SrSnB2S6 [R-3, rhombohedral] / r²SCAN / principal EFG component Vzz at the Sr site -5.22 ×10²¹ V/m² / asymmetry parameter η of the Sr EFG tensor 0.00 / Sr NQCC (absolute value) 38.5 MHz / position of the highest-frequency peak in the strontium NQR spectrum 6.41 MHz / principal EFG component Vzz at the Sn site 0.074 ×10²¹ V/m² / asymmetry parameter η of the Sn EFG tensor 0.00
Ca8As5Br [I-4, tetragonal] / r²SCAN+rVV10 / principal EFG component Vzz at the Br site 0.32 ×10²¹ V/m² / asymmetry parameter η of the Br EFG tensor 0.00 / Br NQCC (absolute value) 2.37 MHz / position of the highest-frequency peak in the bromine NQR spectrum 1.18 MHz
Ag2ScTi2S6 [P-31m, trigonal] / r²SCAN / principal EFG component Vzz at the Ti site -0.80 ×10²¹ V/m² / asymmetry parameter η of the Ti EFG tensor 0.00 / Ti NQCC (absolute value) 4.77 MHz / position of the highest-frequency peak in the titanium NQR spectrum 1.02 MHz / principal EFG component Vzz at the S site -2.86 ×10²¹ V/m² / asymmetry parameter η of the S EFG tensor 0.31
Lu3Ni2Ge3 [Cmcm, orthorhombic] / r²SCAN / principal EFG component Vzz at the Ni site 2.85 ×10²¹ V/m² / asymmetry parameter η of the Ni EFG tensor 0.78 / Ni NQCC (absolute value) 11.2 MHz / position of the highest-frequency peak in the nickel NQR spectrum 6.14 MHz
RbSrLaBr6 [P-31c] / r²SCAN+rVV10 / principal EFG component Vzz at the Br site -5.47 ×10²¹ V/m² / asymmetry parameter η of the Br EFG tensor 0.57 / Br NQCC (absolute value) 40.8 MHz / position of the highest-frequency peak in the bromine NQR spectrum 21.5 MHz
BaYAgSe3 [Cmcm, orthorhombic] / r²SCAN+rVV10 / principal EFG component Vzz at the Ag site 2.22 ×10²¹ V/m² / asymmetry parameter η of the Ag EFG tensor 0.97 / principal EFG component Vzz at the Ba site -0.61 ×10²¹ V/m² / asymmetry parameter η of the Ba EFG tensor 0.72 / Ba NQCC (absolute value) 3.46 MHz / position of the highest-frequency peak in the barium NQR spectrum 1.87 MHz
Co2GeS4 [Fd-3m] / r²SCAN / principal EFG component Vzz at the Co site -1.15 ×10²¹ V/m² / asymmetry parameter η of the Co EFG tensor 0.00 / Co NQCC (absolute value) 11.7 MHz / position of the highest-frequency peak in the cobalt NQR spectrum 2.50 MHz / principal EFG component Vzz at the Ge site 0.00 ×10²¹ V/m² / principal EFG component Vzz at the S site 12.3 ×10²¹ V/m²
Cd2ZnAsI3 [Pm] / r²SCAN+rVV10 / principal EFG component Vzz at the Zn site -7.46 ×10²¹ V/m² / asymmetry parameter η of the Zn EFG tensor 0.28 / Zn NQCC (absolute value) 22.0 MHz / position of the highest-frequency peak in the zinc NQR spectrum 6.51 MHz / principal EFG component Vzz at the As site 2.71 ×10²¹ V/m² / asymmetry parameter η of the As EFG tensor 0.58
C19H14F3OP [P-1] / r²SCAN+rVV10 / principal EFG component Vzz at the P site -2.14 ×10²¹ V/m² / asymmetry parameter η of the P EFG tensor 0.90 / principal EFG component Vzz at the O site 8.44 ×10²¹ V/m² / asymmetry parameter η of the O EFG tensor 0.08 / O NQCC (absolute value) 5.23 MHz / position of the highest-frequency peak in the oxygen NQR spectrum 1.57 MHz
Ca2SnSe4 [Pbam] / r²SCAN+rVV10 / principal EFG component Vzz at the Ca site 1.73 ×10²¹ V/m² / asymmetry parameter η of the Ca EFG tensor 0.83 / Ca NQCC (absolute value) 1.71 MHz / position of the highest-frequency peak in the calcium NQR spectrum 0.339 MHz / principal EFG component Vzz at the Sn site -10.6 ×10²¹ V/m² / asymmetry parameter η of the Sn EFG tensor 0.16
KZnUN3 [P21/m, monoclinic] / r²SCAN / principal EFG component Vzz at the K site -4.42 ×10²¹ V/m² / asymmetry parameter η of the K EFG tensor 0.03 / K NQCC (absolute value) 6.44 MHz / position of the highest-frequency peak in the potassium NQR spectrum 3.22 MHz / principal EFG component Vzz at the Zn site -10.0 ×10²¹ V/m² / asymmetry parameter η of the Zn EFG tensor 0.47
Sc4RhCu2In [R-3m, rhombohedral] / r²SCAN / principal EFG component Vzz at the Rh site 4.01 ×10²¹ V/m² / asymmetry parameter η of the Rh EFG tensor 0.00 / principal EFG component Vzz at the Cu site -0.30 ×10²¹ V/m² / asymmetry parameter η of the Cu EFG tensor 0.00 / Cu NQCC (absolute value) 1.59 MHz / position of the highest-frequency peak in the copper NQR spectrum 0.796 MHz
LiBr·H2O [Cmcm, orthorhombic] / r²SCAN / principal EFG component Vzz at the O site -14.0 ×10²¹ V/m² / asymmetry parameter η of the O EFG tensor 0.76 / O NQCC (absolute value) 8.64 MHz / position of the highest-frequency peak in the oxygen NQR spectrum 2.38 MHz / principal EFG component Vzz at the H site 3.69 ×10²¹ V/m² / asymmetry parameter η of the H EFG tensor 0.12
Ba5YO6 [C2/m] / r²SCAN / principal EFG component Vzz at the Y site 1.81 ×10²¹ V/m² / asymmetry parameter η of the Y EFG tensor 0.31
CdZnSi2As4 [I-4, tetragonal] / r²SCAN / principal EFG component Vzz at the Cd site 3.05 ×10²¹ V/m² / asymmetry parameter η of the Cd EFG tensor 0.00 / principal EFG component Vzz at the Zn site 2.39 ×10²¹ V/m² / asymmetry parameter η of the Zn EFG tensor 0.00 / Zn NQCC (absolute value) 7.05 MHz / position of the highest-frequency peak in the zinc NQR spectrum 2.12 MHz
Sc3TiN4 [Cmmm, orthorhombic] / r²SCAN / principal EFG component Vzz at the Ti site -0.67 ×10²¹ V/m² / asymmetry parameter η of the Ti EFG tensor 0.64 / Ti NQCC (absolute value) 4.03 MHz / position of the highest-frequency peak in the titanium NQR spectrum 0.825 MHz